Calculated properties

Calculations on neutral V_Pd in La2 Pd1 Si3 (Fmmm) (24-atom simulation cell, with respect to the elemental phases) with SevenNet-0 (machine-learned potential) yield an E_f of 1.86 eV. Calculations on a neutral Ta-on-Hf antisite (site 1 of 3) in Hf5TaRu6 (Immm) (24-atom cell, from the pure elements) with r2SCAN+SOC (remark: doubtful: it includes the strain energy of another functional's geometry) yield an E_f of 1.13 eV. Calculations on neutral Laᵢ in Ge1 La1 Zr1 (P4/nmm) (24-atom simulation cell, with respect to the elemental phases) with vdW-DF3-opt2 (remark: doubtful: it includes the strain energy of another functional's geometry) yield an E_f of 1.36 eV. Calculations on neutral Sᵢ in Nb1 S2 Se2 Sn1 (P-3m1) (24-atom simulation cell, with respect to the elemental phases) with MS1 (remark: doubtful: it includes the strain energy of another functional's geometry) yield an E_f of 1.52 eV. Calculations on neutral V_Al (8-fold site) in Al3 Co2 Ru1 (P4/mmm) (24-atom simulation cell, with respect to the elemental phases) with HSE06 hybrid DFT (remark: doubtful: it includes the strain energy of another functional's geometry) yield an E_f of 4.66 eV. Calculations on neutral V_Ti (site 2 of 3) in In1 Ir4 Ti3 (P4/mmm) (32-atom simulation cell, with respect to the elemental phases) with PET-OMat-S (machine-learned potential) yield an E_f of 1.67 eV. With DFT-LDA, we obtain for a neutral Cl interstitial in RhTe6Cl3 (R-3c) (40-atom cell, from the pure elements) (remark: doubtful: it includes the strain energy of another functional's geometry) an E_f of -0.37 eV. With HSE06 hybrid DFT, we obtain for neutral V_Ru in P1 Ru1 Y1 (P-62m) (27-atom simulation cell, with respect to the elemental phases) (remark: doubtful: it includes the strain energy of another functional's geometry) an E_f of 1.23 eV. With DFT-LDA, we obtain for a neutral Sb-on-As antisite (site 3 of 3) in Al6As5Sb (R3) (48-atom cell, from the pure elements) (remark: doubtful: it includes the strain energy of another functional's geometry) an E_f of 0.69 eV. With optPBE-vdW, we obtain for a neutral Se vacancy (site 4 of 4) in CsCr5Se8 (C2/m) (28-atom cell, from the pure elements) (remark: doubtful: it includes the strain energy of another functional's geometry) an E_f of 2.44 eV. With BEEF-vdW, we obtain for neutral V_K (8-fold site) in K2 P3 (Fddd) (40-atom cell, P-rich growth conditions) (remark: doubtful: it includes the strain energy of another functional's geometry) an E_f of 0.59 eV. With r2SCAN meta-GGA, we obtain for a neutral Fe vacancy (site 2 of 3) in Fe3PdNi4 (Pmma) (32-atom cell, from the pure elements) an E_f of 1.77 eV. Calculations on a neutral Cu vacancy in Ag3Cu (P4/nmm) (32-atom cell, Cu-rich) with r2SCAN+SOC (remark: doubtful: it includes the strain energy of another functional's geometry) yield an E_f of 0.65 eV. Calculations on neutral V_Co in Al1 Co2 Hf2 Pt2 Zn1 (P-4m2) (32-atom simulation cell, with respect to the elemental phases) with DFT (PBEsol) yield an E_f of -0.06 eV. Calculations on neutral V_La in Ga1 La1 Se2 (C2) (32-atom simulation cell, with respect to the elemental phases) with r2SCAN meta-GGA yield an E_f of 6.07 eV. Calculations on a neutral Sb vacancy in Ti6VSb2 (P-62m) (27-atom cell, from the pure elements) with DFT (PBEsol) yield an E_f of 3.58 eV. Calculations on a neutral O vacancy (next to 1 Bi and 1 Sc) in ScBiO3 (P-1) (30-atom cell, from the pure elements) with DFT (PBEsol) yield an E_f of 3.58 eV. Calculations on a neutral S-on-Se antisite in SrCaSSe (R3m) (28-atom cell, from the pure elements) with MACE-MPA-0 (machine-learned potential) yield an E_f of -0.19 eV. Calculations on neutral V_O (site 1 of 2) in Ag1 O6 Sr5 (C2/m) (36-atom simulation cell, with respect to the elemental phases) with SevenNet-l3i5 (machine-learned potential) yield an E_f of 1.91 eV. With r2SCAN meta-GGA, we obtain for a neutral Al vacancy (site 1 of 5) in Al5NAs4 (Cm) (30-atom cell, from the pure elements) an E_f of 4.12 eV. Calculations on neutral Hᵢ in Cu1 In1 Sn1 (R-3m) (24-atom simulation cell, with respect to the elemental phases) with r2SCAN meta-GGA yield an E_f of 0.89 eV. With r2SCAN+SOC, we obtain for neutral V_Au in Au1 Ba2 Sr1 (P4/mmm) (32-atom simulation cell, with respect to the elemental phases) (remark: doubtful: it includes the strain energy of another functional's geometry) an E_f of 1.71 eV. Calculations on neutral V_Se in Se4 Sn1 Zn2 (I-42m) (35-atom simulation cell, with respect to the elemental phases) with r2SCAN meta-GGA yield an E_f of 1.90 eV. With r2SCAN meta-GGA, we obtain for neutral V_Ce (20-fold site) in B4 Ce1 Ni1 (I4/mmm) (24-atom simulation cell, with respect to the elemental phases) an E_f of 5.91 eV.